First-principles data

DFT-PBE gives A15 V$_3$Si (remark: doubtful) an electronic density of states near the Fermi level (within about 0.2 eV) of 1.516 states/eV per atom. DFT-PBEsol predicts that a sheet of PbI2 has a unit-cell parameter a of 4.538 Å, an average nearest-neighbor distance of 3.214 Å and a separation of the outermost nuclei along the surface normal of 3.724 Å. HSE06@PBE gives BiCl$_3$ in P$\bar{3}$, No. 147 a calculated direct band gap of 4.142 eV. DFT-PBEsol gives Ni$_3$ZrGeSi$_3$ in Pm, No. 6 a ρ of 6.336 g/cm³, an average nearest-neighbor distance of 2.339 Å, a unit-cell parameter a of 5.003 Å, a cell length b of 3.497 Å, a c-axis lattice parameter of 6.554 Å and an angle β between the conventional lattice vectors a and c of 104.2 degrees.